Simulation summary

| crystal | symmetry | system | method | remark | E_sol relative to the pure solute element [eV] |
|---|---|---|---|---|---|
| Hf2C | Fd-3m | dilute Sn solute | r2SCAN meta-GGA | it replaces Hf; with a chemical potential of 0.0 eV for the replaced atom | 2.99 |
| Mn5Si3-type Zr5Si3 | P63/mcm | dilute Ga impurity | r2SCAN meta-GGA | it replaces Si; with a chemical potential of -1.84 eV for the replaced atom | -1.17 |
| In3Rh2Ti3 | P-62m | dilute Ir impurity | r2SCAN meta-GGA | it replaces Rh; with a chemical potential of -1.35 eV for the replaced atom | -1.61 |
| Sc2Co21B6 | Fm-3m | dilute O solute on B's site | r2SCAN meta-GGA | with a chemical potential of -0.57 eV for the replaced atom | -0.06 |